{"formula": "ilmenite-type CdTiO₃", "case": "(101̄1) surface, 8.7 Å thick layer", "xc": "MACE-MPA-0+D3(BJ) (machine-learned potential)", "surface energy [J/m²]": 1.3}
{"formula": "GeS", "sg": "R3m, no. 160", "case": "(112̄0) surface, 15.0 Å thick layer", "xc": "DFT (PBE)", "remark": "doubtful: the cells may differ in a second way, such as a distortion that only some of them made, so their differences needn't come from the stated change", "surface energy [J/m²]": 0.3}
{"formula": "Zr₃Ga₂", "sg": "P4/mbm, no. 127", "case": "(100) surface, 10.9 Å thick layer", "xc": "DFT (PBEsol)", "surface energy [J/m²]": 2.2}
{"formula": "VW", "sg": "Cmmm, no. 65", "case": "(100) surface, 9.3 Å thick layer", "xc": "DFT (PBE)", "surface energy [J/m²]": 3.5}
{"formula": "AgInSn", "sg": "P3m1, no. 156", "case": "(112̄0) surface, 6.7 Å thick layer", "xc": "DFT (PBEsol)", "surface energy [J/m²]": 0.5}
{"formula": "AgCuPdSn", "sg": "Pmn2₁, no. 31", "case": "(100) surface, 9.0 Å thick layer", "xc": "MS2", "remark": "doubtful: it includes the strain energy of another functional's geometry", "surface energy [J/m²]": 1.1}
{"formula": "ZrTa", "sg": "Cmmm, no. 65", "case": "(010) surface, 11.9 Å thick layer", "xc": "EAM (force field)", "surface energy [J/m²]": 1.6}
{"formula": "GeSiO₄", "sg": "Cmmm, no. 65", "case": "(100) surface, 12.3 Å thick layer", "xc": "WC", "remark": "doubtful: it includes the strain energy of another functional's geometry", "surface energy [J/m²]": 1.4}